1. PbAgCs2Cl6 [No. 87], neutral silver-on-chlorine antisite, 40-atom cell: r2SCAN density of states within about 0.4 eV of the Fermi level 0.152 states/eV per atom
2. SnGaMg6 [No. 123]: r²SCAN+D3(BJ) density of states within about 0.4 eV of the Fermi level 0.346 states/eV per atom
3. Al2Cu3Ti5 [No. 156], neutral missing copper atom (site 1 of 3), 40-atom cell: PBEsol density of states within about 0.4 eV of the Fermi level 0.882 states/eV per atom
4. NbAu2 [P6/mmm], Mo substituting for Nb, 1 in 9: r²SCAN+SOC density of states within about 0.4 eV of the Fermi level 0.422 states/eV per atom
5. SnIrSr5N2 [No. 123], neutral iridium-on-tin antisite, 36-atom cell: r²SCAN+D3(BJ) (remark: not the ground state) density of states within about 0.4 eV of the Fermi level 0.352 states/eV per atom, spin polarisation near the Fermi level -7.36 %, net spin moment of the cell 9.43 μB, largest spin moment on one atom 0.778 μB
6. Sn2IrRhCa [No. 129]: HLE17 density of states within about 0.4 eV of the Fermi level 0.531 states/eV per atom
7. RuPt12Pd3 [P4/mmm], neutral C interstitial, 32-atom cell: PBEsol density of states within about 0.4 eV of the Fermi level 1.431 states/eV per atom
8. GaSc5Te4 [No. 87]: HSE06 density of states within about 0.4 eV of the Fermi level 0.397 states/eV per atom
9. HfNi4Al3 [R-3m], Si substituting for Al (8-fold site), 1 in 12: SOGGA density of states within about 0.4 eV of the Fermi level 0.550 states/eV per atom
10. AgAuTi4 [No. 123], neutral missing titanium atom (next to 4 Ag and 8 Ti), 24-atom cell: PBEsol density of states within about 0.4 eV of the Fermi level 0.865 states/eV per atom
11. Heusler AlCo2Nb, cadmium atom occupying a cobalt lattice site, 25% Cd: GAM density of states within about 0.4 eV of the Fermi level 0.671 states/eV per atom, spin polarisation near the Fermi level -15.60 %, net spin moment of the cell 3.008 μB, largest spin moment on one atom 1.383 μB
12. Al5Ag3 [No. 1]: r2SCAN density of states within about 0.4 eV of the Fermi level 0.266 states/eV per atom
13. SnLiS2 [No. 166], neutral missing lithium atom, 28-atom cell: MS2 density of states within about 0.4 eV of the Fermi level 0.348 states/eV per atom
14. Nb8B4Sn2SeS [No. 44]: N12 (remark: doubtful: the average over energy may be far from the value at the Fermi level itself, and can even change the other way) density of states within about 0.4 eV of the Fermi level 0.421 states/eV per atom
15. InSc4C2S [No. 187]: HISS density of states within about 0.4 eV of the Fermi level 0.125 states/eV per atom
16. Al3RhSc2YSi2 [No. 38], neutral missing rhodium atom, 36-atom cell: r2SCAN density of states within about 0.4 eV of the Fermi level 0.369 states/eV per atom
17. La3Pt4Ge2 [C2/m], neutral Ge interstitial, 27-atom cell: HSE06 density of states within about 0.4 eV of the Fermi level 0.420 states/eV per atom
18. InRh2P [No. 59]: r2SCAN density of states within about 0.4 eV of the Fermi level 0.311 states/eV per atom
19. Mo2VTiN4 [No. 156], manganese atom occupying a vanadium lattice site, 1 in 4: r2SCAN (remark: doubtful: the cells may differ in a second way, such as a distortion that only some of them made, so their differences needn't come from the stated change) density of states within about 0.4 eV of the Fermi level 0.449 states/eV per atom
20. Co6Mn4SiGe [No. 38]: TASK density of states within about 0.4 eV of the Fermi level 0.632 states/eV per atom, spin polarisation near the Fermi level -21.97 %, largest spin moment on one atom 3.637 μB
21. Ba2SrPd4Bi3 [C222], Pb substituting for Bi (5-fold site), 1 in 9: rev-vdW-DF2 density of states within about 0.4 eV of the Fermi level 0.499 states/eV per atom
22. Ta2CN [Cmc21], O substituting for N, 1 in 8: PBEsol density of states within about 0.4 eV of the Fermi level 0.470 states/eV per atom
23. SnTi2 [No. 194], antimony atom occupying a tin lattice site, 12.5% Sb: TASK density of states within about 0.4 eV of the Fermi level 0.750 states/eV per atom
24. Sn2Zn2CaSr [No. 12]: PBEsol density of states within about 0.4 eV of the Fermi level 0.259 states/eV per atom